Calculations on rhombohedral GaF3 (temperature: 300) with r2SCAN meta-GGA yield a lattice thermal conductivity in its best direction at 300 K by the Boltzmann equation in r2SCAN of 14.95 W/(m K), a mean lattice thermal conductivity with one isotope of each element at 300 K by the Boltzmann equation in r2SCAN of 11.50 W/(m K), a share of the heat-carrying phonons' scattering that is by four-phonon collisions at 300 K by the Boltzmann equation in r2SCAN of 7.2 %, a free path beyond which half of the heat is carried at 300 K by the Boltzmann equation in r2SCAN of 24.2 nm, a lattice thermal conductivity along a at 300 K by the Boltzmann equation in r2SCAN of 9.72 W/(m K) and a lattice thermal conductivity along b at 300 K by the Boltzmann equation in r2SCAN of 9.72 W/(m K).
With r2SCAN meta-GGA, we obtain for GaAlTeO6 in P-421m a lattice thermal conductivity in its best direction at 300 K by the Boltzmann equation in r2SCAN of 24.80 W/(m K).
With r2SCAN meta-GGA, we obtain for MnGe7O16 in Immm (temperature: 300) (remark: without scattering by spins) a lattice thermal conductivity in its best direction at 300 K by the Boltzmann equation in r2SCAN of 44.52 W/(m K), a mean lattice thermal conductivity with one isotope of each element at 300 K by the Boltzmann equation in r2SCAN of 39.42 W/(m K), a lattice thermal conductivity along a at 300 K by the Boltzmann equation in r2SCAN of 35.27 W/(m K), a lattice thermal conductivity along b at 300 K by the Boltzmann equation in r2SCAN of 33.78 W/(m K) and a lattice thermal conductivity along c at 300 K by the Boltzmann equation in r2SCAN of 44.52 W/(m K).
Calculations on CsRb2VTe4 in Cmc21 with r2SCAN+rVV10 yield a lattice thermal conductivity in its best direction at 300 K by the Boltzmann equation in r2SCAN of 0.39 W/(m K).